Compound & Space group & System & Functional & Al-N bond length (most elongated bond of this type) under a tensile strain of 0% [angstrom] & Al-N bond length (most elongated bond of this type) under a tensile strain of 1% [angstrom] & Al-N bond length (most elongated bond of this type) under a tensile strain of 2.5% [angstrom] & Al-N bond length (most elongated bond of this type) under a tensile strain of 5% [angstrom] & Al-N bond length (most elongated bond of this type) under a tensile strain of 7.5% [angstrom] & Al-N bond length (most elongated bond of this type) under a tensile strain of 10% [angstrom] \\
\hline
AlN & P6$_3$mc & hexagonal wurtzite, hydrostatic pressure held at 4 GPa, stretched along [0001], other stresses kept at their hydrostatic values, stress and strain zeroed after pressurization & r²SCAN & 1.887 & 1.895 & 1.909 & 1.937 & 1.972 & 2.014 \\